DFT results

* dissociation of adsorbed CH3OH to adsorbed CH3O and H on Mo(110) with 2.3 preadsorbed acetylacetonate ligands per nm², 1.75 nm² cell, acac: acetylacetonate: harmonic transition-state theory on r2SCAN+rVV10//rev-vdW-DF2 (remark: the same calculation in rev-vdW-DF2 missed its lab check on clean surfaces' barriers; the layer has a lower arrangement that the search missed; the barrier may be too high, as the path starts above the reactants' lowest state; any barrier to entering the layer is left out) log10(sr) at 300 °C, with sr the reactive sticking coefficient without blocking by the layer 0.0